DFT results

Q: What does r2SCAN shifted to the HSE06 gap give for tetragonal Cr2LuNaO8 (space group I-4m2)?
A: The refractive index in the long-wavelength limit is 2.14, the electronic dielectric constant is 4.58, the RI at 589 nm is 2.24, the long-wavelength birefringence is 0.117, the birefringence (λ = 589 nm) is 0.124 and the Abbe number is 15.

Task: estimate the r2SCAN+U shifted to the HSE06 gap result for monoclinic vanadium(IV) carbonate (space group P21/c).
Answer: refractive index in the long-wavelength limit 1.99, electronic dielectric constant 3.95, RI at 589 nm 2.10, long-wavelength birefringence 0.346, birefringence (λ = 589 nm) 0.386 and energy at which direct absorption first reaches 1 per micrometre 2.80 eV

Q: What does r2SCAN+rVV10 shifted to the HSE06 gap give for tetragonal Ca2Ba2P2Se (space group I4/mmm)?
A: The refractive index in the long-wavelength limit is 2.80, the electronic dielectric constant is 7.86, the RI at 589 nm is 3.40, the long-wavelength birefringence is 0.166, the birefringence (λ = 589 nm) is 0.430 and the energy at which direct absorption first reaches 1 per micrometre is 1.18 eV.

Task: estimate the r2SCAN shifted to the HSE06 gap result for triclinic CuRb3O3 (space group P-1).
Answer: refractive index in the long-wavelength limit 1.94, electronic dielectric constant 3.76, RI at 589 nm 2.10, long-wavelength birefringence 0.434, birefringence (λ = 589 nm) 0.711 and energy at which direct absorption first reaches 1 per micrometre 2.67 eV